DFT results

With r2SCAN+rVV10, we obtain for rhombohedral WSe5 in R3m a density of 7.17 g/cm3, a ΔE vs. competing phases of 182 meV/atom and a cohesive energy of the solid of 3.78 eV/atom.

Calculations on tetragonal TlFeO2 in P42/mnm with r2SCAN+U yield a density of 5.61 g/cm3 and a ΔE vs. competing phases of 96 meV/atom.

Calculations on monoclinic Zn2AuSbO6 in Cc with r2SCAN+rVV10 yield a density of 7.82 g/cm3, a ΔE vs. competing phases of 50 meV/atom and a cohesive energy of the solid of 3.97 eV/atom.

Calculations on triclinic Cu2SiO5 in P-1 with r2SCAN yield a density of 3.86 g/cm3, a ΔE vs. competing phases of 47 meV/atom and a cohesive energy of the solid of 4.81 eV/atom.

Calculations on monoclinic Mg3SnO5 in C2/m with r2SCAN yield a density of 4.59 g/cm3 and a cohesive energy of the solid of 5.04 eV/atom.

With r2SCAN+rVV10, we obtain for GdNbSiN4 in Cc a density of 5.46 g/cm3, a ΔE vs. competing phases of 97 meV/atom and a cohesive energy of the solid of 6.41 eV/atom.

Calculations on triclinic ZnW2O5 in P1 with r2SCAN yield a density of 9.60 g/cm3, a ΔE vs. competing phases of 71 meV/atom and a cohesive energy of the solid of 5.89 eV/atom.

With r2SCAN, we obtain for monoclinic SrScZrN3 in P21/m a density of 5.44 g/cm3, a ΔE vs. competing phases of 42 meV/atom and a cohesive energy of the solid of 6.04 eV/atom.

Calculations on rhombohedral Ba7Gd3Y3PtTe12 in R3 with r2SCAN yield a density of 5.77 g/cm3, a cohesive energy of the solid of 4.55 eV/atom and a N(EF) of 0.127 per eV per atom.

With r2SCAN+U, we obtain for monoclinic Li36Ni9Ge2O31 in C2 a density of 3.29 g/cm3 and a ΔE vs. competing phases of 54 meV/atom.

With r2SCAN+rVV10, we obtain for rhombohedral CdTh5Se4 in R-3m a density of 9.73 g/cm3, a ΔE vs. competing phases of 82 meV/atom, a cohesive energy of the solid of 5.74 eV/atom and a N(EF) of 0.77 per eV per atom.

With r2SCAN, we obtain for orthorhombic Mn2CoGa in Imm2 a density of 7.56 g/cm3, a ΔE vs. competing phases of 40 meV/atom, a cohesive energy of the solid of 3.74 eV/atom and a N(EF) of 0.29 per eV per atom.

Calculations on orthorhombic In2GeTe4 in Cmc21 with r2SCAN+rVV10 yield a density of 5.56 g/cm3, a ΔE vs. competing phases of 70 meV/atom and a cohesive energy of the solid of 3.02 eV/atom.

With r2SCAN, we obtain for pseudobrookite Fe2TiO5 a density of 4.38 g/cm3, a ΔE vs. competing phases of 37 meV/atom and a cohesive energy of the solid of 5.79 eV/atom. In experiments on it, the density is 4.39 g/cm³ (pseudobrookite, calculated from unit cell, X-ray).

Calculations on triclinic LaTi7O12 in P1 with r2SCAN+U yield a density of 5.02 g/cm3.

Calculations on orthorhombic Sr2Al2O5 in Pca21 with r2SCAN yield a density of 4.14 g/cm3, a ΔE vs. competing phases of 21 meV/atom and a cohesive energy of the solid of 6.02 eV/atom.